Simulation summary

With r²SCAN+rVV10, we obtain for the (113) facet of silver gallium selenide (AgGaSe$_{2}$) [P$\bar{4}$m2] a surface energy of 0.49 J/m².

With r²SCAN, we obtain for the (010) facet of NaTlBaO$_{3}$ [Cc] a surface energy of 1.01 J/m².

With r²SCAN, we obtain for the (310) surface of Zr4CuP [P4/mcc] a surface energy of 1.96 J/m².

Calculations on the (110) facet of KSr$_{2}$Si$_{4}$O$_{10}$F [P2$_{1}$/c] with r²SCAN yield a surface energy of 0.88 J/m².

With r²SCAN, we obtain for the (230) facet of ordered Mg$_{0.25}$Cd$_{0.25}$Zn$_{0.5}$O [Pmn2$_{1}$] a surface energy of 1.14 J/m².

Calculations on the (10$\bar{1}$1) facet of NiAs-type zirconium monotelluride with r²SCAN yield a surface energy of 0.81 J/m².

With r²SCAN+U, we obtain for a (001)-oriented surface of monoclinic AgMnF4 [P21/c] a surface energy of 0.46 J/m².

Calculations on the (102) surface of Al2SnTe [I-42d] with r²SCAN+rVV10 yield a surface energy of 0.71 J/m².

With r²SCAN, we obtain for the (331) surface of CuAl7 [Fm-3m] a surface energy of 1.05 J/m².

Calculations on the (112) facet of α-NbPd$_{3}$ with r²SCAN yield a surface energy of 1.94 J/m².

With r²SCAN+U, we obtain for the (010) facet of GdBiCr$_{2}$O$_{8}$ [Imm2] a surface energy of 0.36 J/m².

With r²SCAN, we obtain for the (1$\bar{1}$0) facet of Sr$_{24}$Hf$_{6}$O$_{35}$S [P1] a surface energy of 0.82 J/m².

Calculations on the (121) facet of AgInSiSe$_{4}$ [I$\bar{4}$] with r²SCAN+rVV10 (remark: may be polar) yield a surface energy of 0.68 J/m².

Calculations on the (013) facet of Ti$_{3}$Nb$_{2}$Mo [P2$_{1}$/m] with r²SCAN yield a surface energy of 2.22 J/m².

With r²SCAN, we obtain for the (1-10) surface of Nb48GaSi15 [P1] a surface energy of 2.18 J/m².

Calculations on the (01-18) surface of Li3Rh2Bi2 [R3m] with r²SCAN yield a surface energy of 0.77 J/m².

With r²SCAN, we obtain for the (110) surface of Rh2HfIn [I4/mmm] a surface energy of 2.08 J/m².

With GGA-PBEsol, we obtain for the (100) surface of half-Heusler MgCuBi [F-43m] a surface energy of 0.80 J/m².

With GGA-PBEsol, we obtain for the (110) surface of Sc2TiPt3 [P4/mmm] a surface energy of 1.36 J/m².

Calculations on the (011) surface of CaPtCu [Imma] with r²SCAN+rVV10 yield a surface energy of 1.48 J/m².

Calculations on the (0001) surface of La2N [R-3m] with r²SCAN+rVV10 yield a surface energy of 0.72 J/m².

Calculations on the (010) facet of silver metaborate (AgBO$_{2}$) [Cc] with r²SCAN yield a surface energy of 0.59 J/m².

Calculations on the (101) facet of Ba$_{3}$SnO$_{5}$ [I4/mcm] with r²SCAN (remark: may be polar) yield a surface energy of 1.13 J/m².

With GGA-PBEsol, we obtain for the (041) facet of Sm$_{3}$Co$_{2}$Ge$_{3}$ [Cmcm] (NM calculation) a surface energy of 1.10 J/m².

Calculations on the (100) facet of Pd$_{3}$Te$_{2}$ [Cmcm] with r²SCAN yield a surface energy of 0.58 J/m².

With r²SCAN, we obtain for the (100) facet of Pd$_{5}$PbSb [P4/mmm] a surface energy of 1.06 J/m².

Calculations on the (01$\bar{1}$5) facet of ThB$_{2}$C [R$\bar{3}$m] with r²SCAN yield a surface energy of 1.96 J/m².

Calculations on the (001) surface of Ca3GaAs3 [Pnma] with r²SCAN+rVV10 yield a surface energy of 0.75 J/m².

With r²SCAN+rVV10, we obtain for the (1$\bar{1}$0) facet of ordered CuIn$_{0.5}$Al$_{0.5}$SeS [P1] a surface energy of 0.63 J/m².

With r²SCAN, we obtain for the (40$\bar{1}$) facet of β-silver metavanadate [Cm] (remark: may be polar) a surface energy of 0.46 J/m².

Calculations on the (116) facet of ordered Cu$_{2}$Hg$_{0.6}$Zn$_{0.4}$SnS$_{4}$ [C2] with r²SCAN (remark: may be polar) yield a surface energy of 0.47 J/m².

Calculations on the (102) facet of YAgTe$_{2}$ [P$\bar{4}$2$_{1}$m] with r²SCAN yield a surface energy of 0.43 J/m².